DFT results

Calculations on rhombohedral Pt2ScSr [R-3m, #166] with DFT-r2SCAN yield a reflection dip wavelength λ_dip of 630 nm and a R at the reflectance dip of 49 %.
Calculations on tetragonal Ni6Sc2C [P4/mmm, #123] with DFT-r2SCAN yield a reflection dip wavelength λ_dip of 440 nm and a R at the reflectance dip of 46 %.
Calculations on Ba2AgAu4Ge3 [P-4m2] with DFT-r2SCAN yield a reflection dip wavelength λ_dip of 720 nm and a R at the reflectance dip of 48 %.
Calculations on ScCu3 [R-3m] with DFT-r2SCAN yield a reflection dip wavelength λ_dip of 460 nm and a R at the reflectance dip of 44 %.
With DFT-r2SCAN, we obtain for Ba5Al5Pb [P-6m2] a reflection dip wavelength λ_dip of 480 nm and a R at the reflectance dip of 47 %.
Calculations on orthorhombic Zr3YN4 [Cmmm, #65] with DFT-r2SCAN yield a reflection dip wavelength λ_dip of 420 nm and a R at the reflectance dip of 7 %.
Calculations on tetragonal Mo4Nb5 [I4/mmm, #139] with DFT-r2SCAN yield a reflection dip wavelength λ_dip of 550 nm and a R at the reflectance dip of 58 %.
Calculations on monoclinic Sc4PTe2S [P2/m, #10] with DFT-r2SCAN yield a reflection dip wavelength λ_dip of 450 nm and a R at the reflectance dip of 27 %.
With r2SCAN+rVV10, we obtain for tetragonal ZnLa4Se3 [I4/mmm, #139] a reflection dip wavelength λ_dip of 440 nm and a R at the reflectance dip of 19 %.
With r2SCAN+rVV10, we obtain for Ag5Br4Cl2 [C2/m] a reflection dip wavelength λ_dip of 710 nm and a R at the reflectance dip of 7 %.
Calculations on orthorhombic Na3PoS2 [Ibam, #72] with r2SCAN+rVV10 yield a reflection dip wavelength λ_dip of 440 nm and a R at the reflectance dip of 23 %.
Calculations on tetragonal Zn4AgCu [P4/mmm, #123] with DFT-r2SCAN yield a reflection dip wavelength λ_dip of 650 nm and a R at the reflectance dip of 63 %.
With r2SCAN+rVV10, we obtain for trigonal PtNiTe2 [P3m1, #156] a reflection dip wavelength λ_dip of 440 nm and a R at the reflectance dip of 28 %.
Calculations on Y3SbSe2 [P-3m1] with r2SCAN+rVV10 yield a reflection dip wavelength λ_dip of 690 nm and a R at the reflectance dip of 24 %.
Calculations on trigonal HfTeSe [P3m1, #156] with r2SCAN+rVV10 yield a reflection dip wavelength λ_dip of 410 nm and a R at the reflectance dip of 20 %.
With r2SCAN+rVV10, we obtain for rhombohedral Y8CAs3Se3 [R-3m, #166] a reflection dip wavelength λ_dip of 670 nm and a R at the reflectance dip of 18 %.